Calculated properties

## hydroxylated bixbyite In2O3(111), with 3.4 bridging OH per nm², surface In atom (bonded to 5 O; 1.5 Å below the adsorbate-free surface's top heavy atom) beside the adsorbed product of the step O-InMe2* + H2O → O-InMe(OH)* + CH4 (earlier: InMe3 binds at O-H and loses Me as CH4), coverage 0.56 per nm²
r²SCAN ΔSCF on r²SCAN+rVV10 geometries results
remark: its lab check passed, but had no case like this; the product may have lower forms
In 3d5/2 relative binding energy (substrate line set to zero): 0.51 eV
initial-state contribution to the In 3d5/2 core-level shift relative to the substrate peak: 0.46 eV
final-state contribution to the In 3d5/2 core-level shift relative to the substrate peak: 0.05 eV

## pristine InAs(110), surface In atom (bonded to 3 As, and to O of the adsorbate; 0.2 Å below the adsorbate-free surface's top heavy atom) beside the adsorbed product of the step H2O → OH* + H* (H2O dissociates at a bond to H), surface coverage 0.64 nm⁻²
r²SCAN ΔSCF on r²SCAN+rVV10 geometries results
remark: its lab check passed, but had no case like this; the product may have lower forms
In 3d5/2 relative binding energy (substrate line set to zero): -0.27 eV
initial-state contribution to the In 3d5/2 core-level shift relative to the substrate peak: -0.64 eV
final-state contribution to the In 3d5/2 core-level shift relative to the substrate peak: 0.37 eV

## bare CoSi2(111), ending in a Si-Co-Si trilayer, In atom (bonded to 3 C, and to Co of the surface) of intact adsorbed InMe3, coverage 0.91 per nm²
RPBE ΔSCF on r²SCAN+rVV10 geometries results
remark: not checked against measurements; at best metastable, as a reacted form is lower
work-function-corrected In 3d5/2 core-level shift relative to In bonded to 3 C in gaseous InMe3 (adsorbate-free surface Φ added): -2.87 eV